Simulation summary

[DFT-r2SCAN] LaYBi (P4/nmm): calculated electronic band gap = 0.00 eV
[G0W0 with spin-orbit coupling] LiInS2 (lithium indium sulfide) (R-3m, No. 166): calculated electronic band gap = 3.04 eV; vs expt.: LiInS2 (orthorhombic, Pna21): band gap = 3.57 eV (direct)
[DFT-r2SCAN] Pt2Se (Pnma, No. 62): calculated electronic band gap = 0.00 eV
[DFT-HSE06] Na3GdI3Br3 (R3, No. 146): calculated electronic band gap = 4.22 eV
[r²SCAN+rVV10] LuBi2O4Br (P4/mmm, No. 123): calculated electronic band gap = 1.78 eV
[DFT-r2SCAN] LiBe4P3 (R-3m, No. 166): calculated electronic band gap = 1.10 eV
[DD-r²SCANH with spin-orbit coupling] ZnBe2S3 (Cmc21, No. 36): calculated electronic band gap = 5.33 eV
[r²SCANh] Ca7MgMo8O32 (I-4, No. 82): calculated electronic band gap = 4.57 eV
[DFT-HSE06] KAsO2NH (R-3): calculated electronic band gap = 5.71 eV
[r²SCANh] Cu12NbO4(PO4)3 (P3m1): calculated electronic band gap = 1.18 eV
[GW (G0W0@r²SCAN)] In4Te3 (tetraindium tritelluride) (Pnnm, No. 58), start: r²SCAN: calculated electronic band gap = 0.57 eV; vs expt.: band gap = 0.48 eV (In4Se3 type, orthorhombic, direct)
[r²SCAN0] Ba16O15Te (Im-3m, No. 229): calculated electronic band gap = 3.82 eV
[revTPSS] AlHf4N3 (P63/mmc): calculated electronic band gap = 0.00 eV
[DFT-HSE06] ordered Ba0.2Sr0.4Ca0.4F2 (R-3m, No. 166): calculated electronic band gap = 8.76 eV
[DFT-HSE06] LaNiSb2 (P4/nmm): calculated electronic band gap = 0.00 eV
[an optimally tuned hybrid with spin-orbit coupling] MgIn2GeO6 (R3, No. 146): calculated electronic band gap = 4.47 eV